Computed values

## monoclinic ordered Hf0.5Ti0.5O2 (100) in P21, 14.8 Å slab
PBE+U results
ionization potential: 7.16 eV

## Mg2CdHg2S2Te3 in Cm, (010) surface, 4.4 Å film
DFT (r2SCAN) results
ionization potential: 5.90 eV

## monoclinic ordered NbAs0.5P0.5 (010) in Pc, 14.3 Å slab
r2SCAN+D3(BJ)-ATM results
ionization potential: 4.09 eV

## θ-aluminium oxide (100), 5.8 Å slab
PBE0@PBE results
ionization potential: 8.76 eV

## tetragonal Pb3 S1 Te2 (100) in I4/mmm, 8.9 Å slab
DFT-PBE results
ionization potential: 4.67 eV

## Ga2TeSe in P3m1, sheet, 1 layer
DFT (LDA) results
remark: doubtful
ionization potential: 5.68 eV

## trigonal Al2 N1 P1 (11-20) in P3m1, 5.2 Å slab
DFT (LDA) results
ionization potential: 5.49 eV

## fluorite-type SrCl2 in Fm-3m, (111) surface, 12.0 Å film
DFT-PBE results
ionization potential: 7.31 eV